lithium–bismuth neutral-atom pair in isolation, unrestricted formalism, lowest electronic state obtained by scalar-relativistic ωB97M-V (remark: unlike r2SCAN's) → net number of unpaired spins (1.6 Å apart) 0.00
neon–aluminum neutral-atom pair in isolation, unrestricted formalism, lowest electronic state obtained by scalar-relativistic r²SCAN → net number of unpaired spins (0.4 Å apart) 1, net number of unpaired spins (0.45 Å apart) 1, net number of unpaired spins (0.5 Å apart) 1, net number of unpaired spins (0.6 Å apart) 1, net number of unpaired spins (0.7 Å apart) 1, net number of unpaired spins (0.8 Å apart) 1
germanium–molybdenum neutral-atom pair in isolation, unrestricted formalism, lowest electronic state obtained by scalar-relativistic r²SCAN → net number of unpaired spins (0.3 Å apart) 2, net number of unpaired spins (0.35 Å apart) 2, net number of unpaired spins (0.4 Å apart) 2, net number of unpaired spins (0.45 Å apart) 2, net number of unpaired spins (0.5 Å apart) 0.00, net number of unpaired spins (0.6 Å apart) 0.00
helium–titanium neutral-atom pair in isolation, unrestricted formalism, lowest electronic state obtained by scalar-relativistic ωB97M-V (remark: unlike r2SCAN's) → net number of unpaired spins (0.25 Å apart) 2, net number of unpaired spins (0.3 Å apart) 2, net number of unpaired spins (0.35 Å apart) 2, net number of unpaired spins (1.1 Å apart) 2, net number of unpaired spins (1.2 Å apart) 2, net number of unpaired spins (1.3 Å apart) 2
isolated N⁰–N⁰ atom pair, unrestricted formalism, lowest electronic state obtained by scalar-relativistic r²SCAN → net number of unpaired spins (0.6 Å apart) 0.00, net number of unpaired spins (0.7 Å apart) 0.00, net number of unpaired spins (0.8 Å apart) 0.00, net number of unpaired spins (0.9 Å apart) 0.00, net number of unpaired spins (1 Å apart) 0.00
an isolated pair of neutral Te and Ta atoms, lowest electronic state found, spin-unrestricted by scalar-relativistic PBE0 (remark: unlike r2SCAN's) → net number of unpaired spins (0.4 Å apart) 3, net number of unpaired spins (2.2 Å apart) 3
strontium–tungsten neutral-atom pair in isolation, unrestricted formalism, lowest electronic state obtained by scalar-relativistic PBE0 (remark: unlike r2SCAN's) → net number of unpaired spins (1.5 Å apart) 2, net number of unpaired spins (1.6 Å apart) 2, net number of unpaired spins (1.8 Å apart) 2
sulfur–titanium neutral-atom pair in isolation, unrestricted formalism, lowest electronic state obtained by scalar-relativistic r²SCAN → net number of unpaired spins (0.15 Å apart) 0.00, net number of unpaired spins (0.2 Å apart) 0.00, net number of unpaired spins (0.25 Å apart) 0.00, net number of unpaired spins (0.3 Å apart) 2, net number of unpaired spins (0.35 Å apart) 0.00, net number of unpaired spins (0.4 Å apart) 0.00
atomic Au (isolated, charge 0), minimum-energy state among those found, spin-unrestricted by scalar-relativistic r²SCAN → net number of unpaired spins 1, highest occupied orbital energy -6.33 eV
sulfur–zirconium neutral-atom pair in isolation, unrestricted formalism, lowest electronic state obtained by scalar-relativistic MP2 (remark: unlike r2SCAN's) → net number of unpaired spins (1.3 Å apart) 2, net number of unpaired spins (1.4 Å apart) 0.00, net number of unpaired spins (1.5 Å apart) 0.00, net number of unpaired spins (1.6 Å apart) 0.00, net number of unpaired spins (1.8 Å apart) 0.00, net number of unpaired spins (2 Å apart) 0.00
an isolated pair of neutral Ne and Ir atoms, lowest electronic state found, spin-unrestricted by scalar-relativistic MP2 (remark: unlike r2SCAN's) → net number of unpaired spins (1.8 Å apart) 3
argon–nickel neutral-atom pair in isolation, unrestricted formalism, lowest electronic state obtained by scalar-relativistic r²SCAN → net number of unpaired spins (2 Å apart) 2, net number of unpaired spins (2.2 Å apart) 2, net number of unpaired spins (2.4 Å apart) 2, net number of unpaired spins (2.6 Å apart) 2, net number of unpaired spins (2.8 Å apart) 2
lithium–calcium neutral-atom pair in isolation, unrestricted formalism, lowest electronic state obtained by scalar-relativistic r²SCAN → net number of unpaired spins (0.07 Å apart) 5, net number of unpaired spins (0.1 Å apart) 5, net number of unpaired spins (0.125 Å apart) 3, net number of unpaired spins (0.15 Å apart) 3, net number of unpaired spins (0.2 Å apart) 3, net number of unpaired spins (0.25 Å apart) 3
strontium–iodine neutral-atom pair in isolation, unrestricted formalism, lowest electronic state obtained by scalar-relativistic r²SCAN (remark: spin-contaminated, so the true ground state's may differ) → net number of unpaired spins (1.5 Å apart) 1
technetium–cesium neutral-atom pair in isolation, unrestricted formalism, lowest electronic state obtained by scalar-relativistic Hartree-Fock (remark: unlike r2SCAN's) → net number of unpaired spins (0.5 Å apart) 2, net number of unpaired spins (0.6 Å apart) 4, net number of unpaired spins (1.8 Å apart) 2, net number of unpaired spins (2 Å apart) 4, net number of unpaired spins (2.2 Å apart) 4
an isolated pair of neutral Ar and Cs atoms, lowest electronic state found, spin-unrestricted by scalar-relativistic r²SCAN → net number of unpaired spins (0.25 Å apart) 1, net number of unpaired spins (0.35 Å apart) 1, net number of unpaired spins (0.4 Å apart) 1, net number of unpaired spins (0.45 Å apart) 1, net number of unpaired spins (0.5 Å apart) 1, net number of unpaired spins (0.6 Å apart) 1
technetium–antimony neutral-atom pair in isolation, unrestricted formalism, lowest electronic state obtained by scalar-relativistic MP2 (remark: less sure, as one determinant describes the pair poorly; unlike r2SCAN's) → net number of unpaired spins (1.5 Å apart) 0.00
iron–technetium neutral-atom pair in isolation, unrestricted formalism, lowest electronic state obtained by scalar-relativistic r²SCAN → net number of unpaired spins (0.25 Å apart) 1, net number of unpaired spins (0.3 Å apart) 1, net number of unpaired spins (0.35 Å apart) 1, net number of unpaired spins (0.4 Å apart) 1, net number of unpaired spins (0.45 Å apart) 1, net number of unpaired spins (0.5 Å apart) 1
lithium–cadmium neutral-atom pair in isolation, unrestricted formalism, lowest electronic state obtained by scalar-relativistic r²SCAN → net number of unpaired spins (0.8 Å apart) 1, net number of unpaired spins (0.9 Å apart) 1, net number of unpaired spins (1 Å apart) 1, net number of unpaired spins (1.1 Å apart) 1, net number of unpaired spins (1.2 Å apart) 1, net number of unpaired spins (1.3 Å apart) 1
aluminum–krypton neutral-atom pair in isolation, unrestricted formalism, lowest electronic state obtained by scalar-relativistic ωB97M-V (remark: unlike r2SCAN's) → net number of unpaired spins (0.3 Å apart) 3, net number of unpaired spins (0.5 Å apart) 1
hydrogen–rubidium neutral-atom pair in isolation, unrestricted formalism, lowest electronic state obtained by scalar-relativistic r²SCAN → net number of unpaired spins (0.6 Å apart) 0.00, net number of unpaired spins (0.7 Å apart) 2, net number of unpaired spins (0.8 Å apart) 2, net number of unpaired spins (0.9 Å apart) 2, net number of unpaired spins (1.1 Å apart) 0.00, net number of unpaired spins (1.2 Å apart) 0.00
an isolated pair of neutral S and Ge atoms, lowest electronic state found, spin-unrestricted by scalar-relativistic r²SCAN → net number of unpaired spins (0.5 Å apart) 2, net number of unpaired spins (0.6 Å apart) 2, net number of unpaired spins (0.7 Å apart) 0.00, net number of unpaired spins (0.8 Å apart) 0.00, net number of unpaired spins (0.9 Å apart) 0.00, net number of unpaired spins (1 Å apart) 0.00
argon–vanadium neutral-atom pair in isolation, unrestricted formalism, lowest electronic state obtained by scalar-relativistic r²SCAN → net number of unpaired spins (1.1 Å apart) 5, net number of unpaired spins (1.2 Å apart) 3, net number of unpaired spins (1.3 Å apart) 5, net number of unpaired spins (1.4 Å apart) 5, net number of unpaired spins (1.5 Å apart) 5, net number of unpaired spins (1.6 Å apart) 5
hydrogen–indium neutral-atom pair in isolation, unrestricted formalism, lowest electronic state obtained by scalar-relativistic Hartree-Fock (remark: unlike r2SCAN's) → net number of unpaired spins (0.9 Å apart) 2